First-principles data

Calculations on an O atom (neighbours Zn at 1.85 Å (which has 4 O), In at 2.11 Å (4 O), In at 2.15 Å (6 O); 2.87 Å from the defect) at an O vacancy (charge +1; the missing O was bonded to 2 In and 1 Ga; nearest metals In at 1.9 Å, In at 2.2 Å, Ga at 2.9 Å, Ga at 3.2 Å and Zn at 3.2 Å) in amorphous InGaZnO4 of low density (5.53 g/cm³) with LAK on r²SCAN geometries (remark: a learned potential made the glass; this form is never the stable one in HSE06) yield a s-orbital spin population in the atom's PAW sphere of 0.007 electrons and a l = 1 projected spin population in the atom's PAW augmentation sphere of 0.065 electrons.